Calculated properties

- CoAlSi in F-43m: r2SCAN N(E) within ~0.2 eV of E_F 0.634 states/eV per atom, mean magnitude of the group velocity on the Fermi surface 5.711 10⁵ m/s, Drude plasma energy ħω_p averaged over directions 6.803 eV, direction-averaged ρλ 6.965 10⁻¹⁶ Ω m²
- NiAlGe in F-43m, +2.4% uniaxial strain along [110]: r²SCAN+SOC N(E) within ~0.2 eV of E_F 0.331 states/eV per atom, mean magnitude of the group velocity on the Fermi surface 8.993 10⁵ m/s, energy difference ΔE with respect to the unstrained lattice 4.212 meV atom⁻¹, σ (uniaxial, tension positive) 4.067 GPa
- RhNiZn₂ in P4/mmm: WC N(E) within ~0.2 eV of E_F 0.344 states/eV per atom, mean magnitude of the group velocity on the Fermi surface 5.290 10⁵ m/s
- CdWN₂ in P6₃mc: PBEsol N(E) within ~0.2 eV of E_F 0.157 states/eV per atom, Voigt–Reuss–Hill shear modulus 92.20 GPa, E_VRH 239.9 GPa, elastic stiffness c11 431.4 GPa, elastic stiffness c12 138.5 GPa, elastic stiffness c13 77.77 GPa